| compound | case | theory | remark | F binding energy with E_F at the valence band edge of a-InGaZnO₄ (free-atom reference, positive = bound) [eV] | binding energy of F relative to a free F atom (positive if bound), Fermi level at midgap of amorphous InGaZnO₄ [eV] | energy required to remove the F atom to a free atom, with the Fermi level at the CBM of amorphous InGaZnO₄ [eV] |
|---|---|---|---|---|---|---|
| O vacancy with added F near the amorphous SiO₂/amorphous InGaZnO₄ interface | d_int = 0.7 Å (in a-InGaZnO₄, from interface #2) | r2SCAN | one site in one model; a lower structure may be missing; not checked against measurements | 3.57 | 4.32 | 5.08 |